First-principles data

Task: estimate the DFT-PBEsol result for SrNiCu2 in R3m (remark: without LO-TO splitting).
Answer: highest phonon wavenumber at q = 0 (without LO–TO splitting) 262 cm^-1

Q: What does MS2 give for VZn2 in P6/mmm (remark: not the ground state; doubtful)?
A: The mean density of states in a window of roughly ±0.2 eV centred on EF is 0.896 states/eV per atom and the ⟨vF⟩ is 1.935 10⁵ m/s.

Task: estimate the DFT-PBEsol result for HfRu2Si2 in I4/mmm.
Answer: c33 337.6 GPa, c44 69.11 GPa, direction-averaged ωp 5.094 eV, unscreened plasma energy in the basal plane 4.554 eV, unscreened plasma frequency along c 6.030 eV and mean ρ0 × λ over crystal directions 13.32 10⁻¹⁶ Ω m²

Q: What does DFT-HSE06 give for NiSnO2 in P63/mmc (remark: not the ground state)?
A: The lowest optical phonon frequency at Γ (imaginary shown as negative) is 25.06 cm^-1.

Q: What does SCAN+rVV10 give for In2S3 in C2/m?
A: The E_form is -0.74 eV atom⁻¹.
Experiment gives In2S3 (I41/amd) a formation enthalpy of -355.8 kJ/mol, or -0.7375 eV/atom (298 K).

Q: What does DFT-PBEsol give for YIn4GaN6 in C2/m?
A: The average volume per atom is 12.4 Å^3/atom.

Q: What does DFT (LDA) give for Sn2PbSi5 in P-42m?
A: The average volume per atom is 24.5 Å^3/atom.

Q: What does PET-OMAD-S+D3(BJ) (machine-learned potential) give for AsSeCl in R3m?
A: The isotropic shear modulus μ (Hill approximation) is 17.99 GPa, the Hill-averaged Young's modulus is 45.92 GPa, the c11 is 76.91 GPa, the c12 is 27.74 GPa, the c13 is 15.46 GPa and the c33 is 48.72 GPa.